Computed values

Calculations on an ordered monolayer of the thiol C4H10S (R-SH → RS* + H*, R = butyl, H* on a surface anion) on bare tetragonal SrTiO3(001), SrO-ended (3.3 molecules per nm², 1 per cell) with r2SCAN+rVV10 on rev-vdW-DF2 geometries (remark: this kind of calculation missed its lab check; such changes were mostly too negative) yield a vacuum level shift ΔE_vac on coating, excluding band bending of 2.37 eV.

With HISS, we obtain for a nearest-neighbor V_{O}–V_{O} pair in alpha-aluminum(III) oxide in No. 167 (net spin 1 μB at charge +1 and 0 μB at charge 0) (remark: such values missed their lab check) an emission bandwidth at 0 K for electron capture by a center of charge +1 of 0.68 eV and a photoluminescence linewidth at 0 K for recombination of a valence-band hole with the defect in charge state 0 of 0.70 eV.

With r2SCAN+rVV10//rev-vdW-DF2, we obtain for Br on Al3Ti(110), Al-terminated and precovered with 8.6 Br adatoms/nm² (1.4 nm² cell) (remark: the same calculation in rev-vdW-DF2 missed its lab check on clean surfaces; the surface itself rearranges; the layer rearranges into a lower form than its reference; an adsorbed state may be short-lived; the layer has a lower arrangement that the search missed; may include a further rebuilding of the surface) an adsorption energy E_ads (negative = bound) of -1.87 eV and a ΔE_ads relative to the clean surface (positive = weaker adsorption) of 1.41 eV.

Calculations on O diffusion along the Σ5 (001) twist grain boundary in bcc W with DFT-PBEsol (remark: the same calculation in r2SCAN missed its lab check) yield an O interstitial migration barrier along [310] of 1.01 eV and an O interstitial migration barrier along [-130] of 1.01 eV.

With hybrid DFT (HSE06), we obtain for a nearest-neighbor C_{O}–La_{Hf} pair in ordered Hf0.5Zr0.5O2 in No. 7 (polar orthorhombic phase, Hf and Zr in alternate (001) planes, charge 0, spin 1/2, on the O site with 2 Hf and 2 Zr at a mean 2.19 Å, about C1 symmetry, nucleus: Zr with 7 O at 2.00 to 2.58 Å and 1 C at 2.15 Å, 2.15 Å from the atom with the most spin) (remark: this charge is never the stable one; the sign means little, as η is near 1) a ⁹¹Zr nuclear quadrupole coupling constant (NQCC) of -39.4 MHz and a quadrupolar asymmetry parameter ηQ of 0.99.

Calculations on gaseous TaH2F (name: fluorodihydridotantalum) with binary-encounter-Bethe (BEB) theory on G0W0 levels//ωB97X-D3(BJ) (remark: not checked against measurements) yield a maximum total ionisation cross section by electron impact of 7.61 Å² and an electron energy at the ionization cross section maximum of 70 eV.

Calculations on La migration by the vacancy mechanism in OsAl in Pm-3m (starting from La on Os's site and a vacancy of Os, whose lowest pair has La moved to Al's site, rich limits set by the pure elements or spontaneous vacancies, ignoring other compounds) with RPBE on r2SCAN geometries (remark: the same calculation in r2SCAN missed its lab check; an upper bound; diffusion in real samples may be far faster) yield an activation energy of diffusion with equilibrium vacancies, Os-rich of 3.64 eV and an activation energy of diffusion with equilibrium vacancies, Al-rich of 2.91 eV.

Calculations on a Hf atom (bonded to 1 H at 1.90 Å and 7 O at 2.02 to 2.54 Å; bonded to the added H; 0.8 Å into the orthorhombic Hf0.5Zr0.5O2 from the interface) at an O vacancy with added 2 H (charge 0; 0.9 Å into the orthorhombic Hf0.5Zr0.5O2 from the interface) in a stack of orthorhombic Hf0.5Zr0.5O2(100) on amorphous SiO2 with r2SCAN ΔSCF on HSE06 geometries (remark: atoms' shifts narrowly missed their lab check; one small model of the interface; the alloy is an ordered stand-in; the frozen core made Hf's shifts 21% too large in test molecules) yield a Hf 4f core-level shift vs. the average line in pristine orthorhombic Hf0.5Zr0.5O2 of 0.30 eV.